Computed values

Within r2SCAN, a (111)-oriented Co3Ga surface in Fm-3m, no. 225 (half a plane of Ga termination above Co) is found to have a moment within spheres of topmost atoms (Co) of 1.82 μB.
Within r2SCAN+U, a (10-1)-oriented BaV3O8 surface in P21/m, no. 11 (O termination above V, O, 2 O and VO2) is found to have a moment within spheres of topmost atoms (V) of 0.55 μB.
Within r2SCAN, a (001)-oriented Cu2GaF6 surface in Pnnm, no. 58 (Cu termination above 2 F) is found to have a moment within spheres of topmost atoms (Cu) of 0.24 μB.
a (010)-oriented Eu2Co(SO4)2(TeO3)2 surface in P-1, no. 2 (2 O termination above O) was studied in r2SCAN, where its moment within spheres of topmost atoms (Eu) equals 6.35 μB.
a (001)-oriented Magnéli phase V4O7 surface (O termination above VO) was studied in r2SCAN, where its moment within spheres of topmost atoms (V) equals 1.26 μB.
a (100)-oriented AlVO3 surface in P-1, no. 2 (O termination above O and AlV) was studied in r2SCAN+U, where its moment within spheres of topmost atoms (V) equals 1.43 μB.
The (110) surface of K2NiF4-type Ba2RuO4 in I4/mmm (ending in half a plane of O over Ba2RuO2) was studied in r2SCAN, where its moment within spheres of topmost atoms (Ru) equals 1.74 μB.
Within r2SCAN, the (10-11) surface of Hf2VFe3 in R-3m (ending in half a plane of Fe over Hf) is found to have a moment within spheres of topmost atoms (Fe) of 2.54 μB, a moment within spheres of topmost atoms (Hf) of 0.40 μB and a moment within spheres of topmost atoms (V) of 1.46 μB.
a (101)-oriented MnAl surface in Pmma, no. 51 (Al termination above Mn and Al) was studied in r2SCAN, where its moment within spheres of topmost atoms (Mn) equals 3.94 μB.
a (100)-oriented Co2Pt surface in C2/m, no. 12 (half a plane of Co termination above CoPt) was studied in r2SCAN, where its moment within spheres of topmost atoms (Co) equals 2.11 μB and its moment within spheres of topmost atoms (Pt) equals 0.36 μB.
Within r2SCAN+rVV10, the (40-1) surface of CrTa2Se6 in C2/m (ending in Se over Ta) is found to have a moment within spheres of topmost atoms (Cr) of 2.73 μB.
a (100)-oriented Sc2CrC3 surface in Pbam, no. 55 (Sc (out of ScC) termination above Cr, C, C (out of ScC), C, 2 Sc, C and ScC) was studied in r2SCAN, where its moment within spheres of topmost atoms (Cr) equals 2.32 μB.
The (110) surface of GdIr2 in Fd-3m (ending in half a plane of Ir over GdIr) was studied in r2SCAN, where its moment within spheres of topmost atoms (Gd) equals 7.07 μB.
Within r2SCAN, the (100) surface of CaCuP2O7 in P21/c (ending in Ca over O) is found to have a moment within spheres of topmost atoms (Cu) of 0.69 μB.
Within r2SCAN+U, a (001)-oriented Co3(BO3)2 surface in Pnnm, no. 58 (Co termination above 2 O) is found to have a moment within spheres of topmost atoms (Co) of 2.49 μB.
a (100)-oriented BaNi(SO4)2 surface in C2/m, no. 12 (O termination above O) was studied in r2SCAN+U, where its moment within spheres of topmost atoms (Ni) equals 1.71 μB.